Within r2SCAN meta-GGA, HfTiSn2O6 [R3] is found to have a ρ_calc of 5.46 g/cm^3, an E_hull (compound itself excluded from the hull) of 73 meV/atom and a cohesive energy of the solid of 6.09 eV per atom.

Within r2SCAN meta-GGA, FeMn2N3 [I4/mmm] is found to have a ρ_calc of 6.27 g/cm^3, an E_hull (compound itself excluded from the hull) of 79 meV/atom, a cohesive energy of the solid of 4.61 eV per atom and a Fermi-level density of states of 0.38 per eV per atom.

Within r2SCAN+rVV10, OTi2Zn [P6_3/mmc] is found to have a ρ_calc of 5.77 g/cm^3, an E_hull (compound itself excluded from the hull) of 146 meV/atom, a cohesive energy of the solid of 5.05 eV per atom and a Fermi-level density of states of 0.38 per eV per atom.

LiCr2Te4 [Fd-3m] was studied in r2SCAN meta-GGA, where its ρ_calc equals 5.54 g/cm^3, its cohesive energy of the solid equals 3.09 eV per atom and its Fermi-level density of states equals 0.40 per eV per atom.